| Formula | System | Method | Remark | Result |
|---|---|---|---|---|
| C2H2 on the mixed nitrogen/titanium-terminated TiN (100) surface | - | RPBE//rev-vdW-DF2 | the same calculation in rev-vdW-DF2 missed its lab check | adsorption energy, with more negative values meaning stronger binding 0.01 eV; formation energy relative to CH4(g) and H2(g) 4.55 eV |
| H2 adsorbed on Mo(321) precovered with 13.5 H per nm² | 1.11 nm² cell | RPBE//rev-vdW-DF2 | the same calculation in rev-vdW-DF2 missed its lab check on clean surfaces | adsorption energy, with more negative values meaning stronger binding 0.05 eV |
| atomic H adsorbed on bare Ni(111) | coverage 1.20 per nm² | rev-vdW-DF2 | the same calculation in r2SCAN+rVV10 missed its lab check | E_ad (negative values indicate attraction to the surface) -2.97 eV; adsorption energy relative to ½ H2 -0.54 eV |
| acetic acid adsorbed on Si(111), with one CH3 on each top Si atom | coverage 0.87 per nm², intact | rev-vdW-DF2//r2SCAN+rVV10 | not checked against measurements | E_ad (negative values indicate attraction to the surface) -0.23 eV |
| CpH adsorbed on Si-terminated tetragonal MoSi2(112) | - | RPBE//rev-vdW-DF2 | the same calculation in rev-vdW-DF2 missed its lab check | adsorption energy, with more negative values meaning stronger binding -0.84 eV; formation energy relative to CH4(g) and H2(g) 5.66 eV |
| H2O2 adsorbed on dried amorphous SiO2, with strained, exposed Si and 1.4 free OH per nm² | coverage 0.69 per nm², intact | RPBE-D3//r2SCAN+rVV10 | the same calculation in r2SCAN+rVV10 missed its lab check; one small patch, and a learned potential made the glass; the surface is metastable, as it has a lower form | E_ad (negative values indicate attraction to the surface) -0.70 eV |
| AlMe2(OiPr) adsorbed on hydroxylated monoclinic HfO2(-111), with 2.3 terminal OH, 2.3 bridging OH and 2.3 H2O per nm² | adsorbed without dissociation, 0.76/nm² | r2SCAN+rVV10 | not checked against measurements; counts from the monomer, though the vapour can be largely dimers | E_ad (negative values indicate attraction to the surface) -2.34 eV |
| Ru(10-15) with adsorbed BH3 | - | RPBE//rev-vdW-DF2 | the same calculation in rev-vdW-DF2 missed its lab check | adsorption energy, with more negative values meaning stronger binding -2.26 eV |